Calculated properties

* NMe3 adsorbed on Si(100)-(2×1), with one H on each dimer atom, coverage 0.85 per nm², intact: RPBE-D3//r2SCAN+rVV10 (remark: not checked against measurements) adsorption energy (negative if bound) -0.27 eV
* regular Hf-O bond near the interface of amorphous HfO2 on monolayer WSe2, 2.4 Å into the amorphous HfO2 from interface 1, total charge 0, reaction: Hf-O + H2O → Hf-OH + H-O: HISS (remark: one path at one site in one model; the end is hardly a minimum; the products have a lower arrangement; not checked against measurements) energy of the final state relative to the neutral site alone and H2O in the gas 0.58 eV
* a-In-Zn-O (In:Zn = 1:2) containing an H_i defect, charge -1, with H bonded to In at 1.88 Å, Zn at 2.00 Å, In at 2.24 Å, and 2.51 Å from the nearest O: r2SCAN (remark: a learned potential made the glass; this method's wavenumbers just missed their lab check) highest harmonic wavenumber of H 1304 cm-1, Bader charge of H -0.46 e
* wurtzite AlN alloyed with Li and Ta at 12.5% and 12.5% of the cation sites, respectively, stress-free, one quasi-random Al36Li6Ta6N48 cell, single domain: r2SCAN (remark: not checked against measurements; the gap is narrow, which makes responses unsure) piezoelectric constant e33 1.65 C/m², piezoelectric constant e31 -0.67 C/m², piezoelectric constant e15 -0.20 C/m², piezoelectric constant e31,f of a clamped film -1.53 C/m²
* a-InGaZnO (In:Ga:Zn = 2:2:1), O atom (bonded to 1 In, 2 Ga and 1 Zn; to 1 In and 2 Ga without the defect; 2.98 Å from the defect) at interstitial H (charge -1; as H on metal; nearest metals Zn at 1.8 Å, In at 1.8 Å, Ga at 2.5 Å, Ga at 3.1 Å and In at 3.2 Å): HSE06 on r2SCAN geometries (remark: such values missed their lab check; a learned potential made the glass; usually not the lowest form at this charge; the sign means little, as η is near 1) quadrupole coupling C_Q of ¹⁷O 3.10 MHz
* dimerized (100) surface of Si0.5Ge0.5 with (2×1) periodicity and one hydrogen atom adsorbed on each dimer atom, Si atom (in SiH2; bonded to 2 H, and to Si and Ge of the surface) of reacted SiH2 (inserted into a surface Ge-Si bond), coverage 0.82 per nm²: r2SCAN on r2SCAN+rVV10 geometries (remark: one random arrangement of the alloy; other products may be lower) Bader charge of Si (ground state) 1.37 e, Bader charge of Si (with the core hole, counting its charge) 0.24 e, adsorbate's gain of Bader electrons with the core hole (which overstates the charge transfer) 1.34
* O vacancy near the interface of monoclinic-phase HfO2(001) on an amorphous SiO2 layer, 0.6 Å into the amorphous SiO2 from interface 1, at a site bonded to 1 Hf + 1 Si: HSE06 (remark: one site in one model; a metastable level; this method missed its lab check; includes rebonding) vertical level above valence band of monoclinic HfO2 (charge 0 to +1) 1.51 eV, relaxation energy after the vertical transition (charge 0 to +1) 1.88 eV, mass-weighted displacement ΔQ between the charge states (+1/0) 12.8 amu^½ Å
* OH adsorbed on hydroxylated α-Al2O3(0001), with 15.3 bridging OH per nm², coverage 0.73 per nm², reacted: OH2 (with H from the surface, unbound): r2SCAN+rVV10 (remark: not checked against measurements; other products may be lower) reactive adsorption energy from the gas (negative if exothermic) -1.02 eV
* amorphous InGaZnO4 (cooled at 270 K/ps), O atom (bonded to 3 In and 1 Ga; 3.02 Å from the defect) at an O vacancy (charge +2; the missing O was bonded to 1 In, 1 Ga and 1 Zn; nearest metals Zn at 2.0 Å, In at 2.3 Å, Ga at 2.5 Å, Zn at 3.1 Å and In at 3.3 Å): r2SCAN (remark: not checked against measurements; a learned potential made the glass; without the cell's charged background, about 0.2 eV higher per unit of positive charge; with the core hole its sign may differ) initial-state O 1s binding-energy shift (relative to its element's mean in the defect-free film) 0.34 eV, initial-state O 1s binding-energy shift (relative to the same atom without the defect) 0.39 eV
* the reaction SiOH* → OH* + Si* on Mo(110): harmonic transition-state theory on rev-vdW-DF2 (remark: this method missed its lab check on barriers) log10 of the forward rate constant in s⁻¹ (200 °C) 4.0, log10 of the forward rate constant in s⁻¹ (300 °C) 5.4, log10 of the forward rate constant in s⁻¹ (400 °C) 6.3, log10 of the backward rate constant in s⁻¹ (300 °C, per site at unit coverages) 3.8
* hydrogenated amorphous silicon carbonitride (SiCN:H) with 39% H (modelled as Si36N22C28H54), reaction Si-CH3 + H2S → Si-SH + CH4 of one molecule with one Si-CH3 bond, at one 1.87 Å bond picked for a low transition state, with the attacked Si bonded to 1 N and 3 C, and the leaving C to 3 H and 1 Si at angles of 111°, 111° and 112° to the bond: PBE0-D3(BJ) on r2SCAN+rVV10 geometries (remark: barely checked against measurements; the glass is a bond-switching model; probably about 0.2 eV too low, to judge by coupled cluster on molecules; the highest of 2 saddles; a higher saddle may lie on the way) transition-state energy (relative to the free gas and the empty glass) 1.32 eV, activation barrier (from the molecule's lowest state beside the bond) 1.67 eV
* a-InGaZnO (In:Ga:Zn = 4:2:3), In atom (with a share of the trapped electrons; neighbours O at 2.07, 2.16, 2.19 and 2.23 Å; nearest metal In at 2.94 Å; 2.0 Å from the defect) at an O vacancy (charge 0; the missing O was bonded to 3 In; nearest metals In at 1.6 Å, In at 2.0 Å, In at 2.2 Å, Ga at 3.0 Å and Zn at 3.2 Å): r2SCAN (remark: not checked against measurements; a learned potential made the glass; with the core hole its sign may differ) initial-state In 1s binding-energy shift (relative to its element's mean in the defect-free film) 0.34 eV, initial-state In 1s binding-energy shift (relative to the same atom without the defect) 0.33 eV
* MgF2(110), reaction MgBr* + F* + HBr(g) → MgBr2* + HF(g) at a top Mg atom (originally bonded to 5 F), 1.58 nm² cell: RPBE//r2SCAN+rVV10 (remark: not checked against measurements; a state may be metastable) reaction energy of the ligand's uptake 0.63 eV
* the gas-phase ion-pair formation e⁻ + SiEt3Cl → SiEt2Cl⁻ + C2H5⁺ + e⁻: r2SCAN-D4//ωB97X-D3(BJ) (remark: not checked against measurements) thermochemical threshold energy at 0 K 10.30 eV
* an adatom of Bi on free-standing monolayer h-BN: r2SCAN+rVV10 (remark: not checked against measurements) binding energy of the free neutral atom to the sheet (positive if bound) 0.18 eV
* CaF2 (Fm-3m), O on F's site: r2SCAN with HSE06 band edges (remark: such peaks were too low in GaN; this method missed its lab check on levels) emission peak if radiative (electron capture at charge 0) 3.32 eV
* SiC (P63mc), triple Shockley stacking fault (9,3) on (0001), 6H polytype, Zhdanov numbers counted towards the Si face, repeated every 60 Å: HSE06 on r2SCAN geometries calculated band gap narrowing 0.607 eV, valence band edge relative to the perfect crystal's 0.043 eV, conduction band edge relative to the perfect crystal's -0.564 eV, calculated band gap without the fault 2.913 eV
* Ir–ring bond cleavage in Ir(cyclo[C(CHCH3)CHCHCHCH])(CO)2* on Ir(111) to give adsorbed Ir(CO)2 and adsorbed cyclo[C(CHCH3)CHCHCHCH]: optB88-vdW//rev-vdW-DF2 (remark: this method puts whole depositions too far uphill) reaction energy (each species adsorbed separately) -0.18 eV
* fluorinated wurtzite ZnO(10-10), with 11.9 F per nm², ligand transfer F* + TiCl4 → Cl* + TiFCl3, which hands Cl to a top Zn atom (originally bonded to 4 F and 1 O), 1.34 nm² cell: r2SCAN+rVV10 (remark: the surface is metastable, as it has a lower form) zero-point correction to the reaction energy (from the separated reactants to the separated products) 0.01 eV
* gas-phase reaction GeF4(py) → GeF4 + pyridine, py: pyridine: a collision-limit estimate on ωB97M(2)//PBE0-D3(BJ) (remark: not checked against measurements) log10 of an upper bound on the high-pressure rate constant in s⁻¹ (200 °C) 9.2, log10 of an upper bound on the high-pressure rate constant in s⁻¹ (300 °C) 10.6, log10 of an upper bound on the high-pressure rate constant in s⁻¹ (400 °C) 11.6
* Ge dangling-bond defect of the Ge_2O≡Ge type near the interface of Al2O3 on Ge(001), 0.3 Å into the Ge from interface 2, the lower (001) face of Ge against Al2O3, total charge +1, reaction: among the atoms of Ge-H + H in a bond of the channel, a step that breaks Ge-H, Ge-H, Ge-H and O-Al and forms Ge-H, Ge-Ge and O-H: HISS (remark: one path at one site in one model; not checked against measurements) reaction energy (final less initial state) -2.37 eV
* ethanethiol adsorbed on clean Ta(110), coverage 0.81 per nm², reacted: split into C2H5S (on Ta) and H (on Ta), 1 S-H bond opened: rev-vdW-DF2 (remark: the same calculation in r2SCAN+rVV10 missed its lab check; other products may be lower) reactive adsorption energy from the gas (negative if exothermic) -4.11 eV
* amorphous Si3N4 with 4.3 NH2 and 4.3 NH per nm², bis(ethylcyclopentadienyl)ruthenium adsorbed on a full inhibitor layer of pivalic acid (bound by tBuCOOH + NH2* → C5H9O2* + NH3; 3.4 per nm²), 1.16 nm² cell, gas at 10 Pa: transition-state theory on rev-vdW-DF2//r2SCAN+rVV10 (remark: not checked against measurements; one patch of a glass that a learned potential made; the slab has a lower form; with estimated vibrations) log10 of the equilibrium fractional coverage by the intact molecule, ignoring reactions (250 °C) -9.6
* amorphous ternary oxide containing indium and gallium in a mole ratio of 1 to 2, O vacancy (charge +1; the missing O was bonded to 3 Ga; nearest metals Ga at 1.8 Å, Ga at 2.3 Å, Ga at 2.7 Å, Ga at 2.9 Å and Ga at 3.0 Å): HSE06 (remark: not checked against measurements; a learned potential made the glass; it may ionize in a larger cell) energy relative to the mean of the two neighbouring charge states (positive if this form is never stable) 0.89 eV